Computed values

Q: What does PBEsol give for CsNaLiTaS4 in I-4 (at a pressure of 3 GPa) (remark: without LO-TO splitting)?
A: The highest Γ-point phonon frequency is 440 1/cm.

Q: What does PBEsol give for Sr2CuCoSi2 in P-4m2 (remark: without LO-TO splitting)?
A: The highest Γ-point phonon frequency is 360 1/cm.

Task: estimate the r²SCAN+rVV10 result for Zr2TiS6 in C2/m (remark: without LO-TO splitting).
Answer: highest Γ-point phonon frequency 352 1/cm

Q: What does LDA give for Cd3ZnS3Te in Pm (remark: without LO-TO splitting)?
A: The highest Γ-point phonon frequency is 318 1/cm.

Q: What does MACE-MPA-0 (machine-learned potential) give for NaSbSe2 in R-3m (remark: without LO-TO splitting)?
A: The highest Γ-point phonon frequency is 194 1/cm.

Q: What does PBEsol give for Pd2AgSn in Fm-3m (remark: without LO-TO splitting)?
A: The highest Γ-point phonon frequency is 174 1/cm.

Task: estimate the r²SCAN result for Cu2CdSnS2Se2 in C2 ((001) biaxial strain, ε = -0.75%) (remark: without LO-TO splitting).
Answer: highest Γ-point phonon frequency 329 1/cm

Task: estimate the HSE06 result for CaZrO3 in Pm-3m (on the lattice of CaGeO3) (remark: without LO-TO splitting).
Answer: highest Γ-point phonon frequency 1054 1/cm

Q: What does SevenNet-0 (machine-learned potential) give for BaPt2Ga2 in I4/mmm (remark: without LO-TO splitting)?
A: The highest Γ-point phonon frequency is 160 1/cm.

Q: What does r²SCAN give for Ba2IrNiO6 in Fm-3m (+2% biaxial strain in the (001) plane) (remark: without LO-TO splitting)?
A: The highest Γ-point phonon frequency is 702 1/cm.

Q: What does PET-MAD-S 1.6 (machine-learned potential) give for CdSnN2 in I-42d (in the unit cell of CdGeN2) (remark: without LO-TO splitting)?
A: The highest Γ-point phonon frequency is 809 1/cm.

Q: What does PBEsol give for Pb3ZnSTe3 in R3m (remark: without LO-TO splitting)?
A: The highest Γ-point phonon frequency is 192 1/cm.

Q: What does HSE06 give for BaYZn4 in Immm (in the unit cell of CaYZn4) (remark: without LO-TO splitting)?
A: The highest Γ-point phonon frequency is 190 1/cm.

Q: What does LDA give for GeSe2 in I4/mcm (on the lattice of PbSe2) (remark: doubtful: differences from other cells or methods may come from unequal k-meshes, smearings or other settings; without LO-TO splitting)?
A: The highest Γ-point phonon frequency is 218 1/cm.

Q: What does EAM (force field) give for Pt3Pd in I4/mmm ((001) biaxial strain, ε = +1.5%) (remark: without LO-TO splitting)?
A: The highest Γ-point phonon frequency is 181 1/cm.

Q: What does PBEsol give for antifluorite K2S (remark: without LO-TO splitting)?
A: The highest Γ-point phonon frequency is 169 1/cm.